Simulation summary

Q: What does DFT (PBEsol) give for SnSiO4 [No. 65] (+3% biaxial strain in the (010) plane, other dimensions held)?
A: The elastic strain energy is 37.13 meV/atom and the mean in-plane stress σ∥ (positive = tensile) is 18.81 GPa.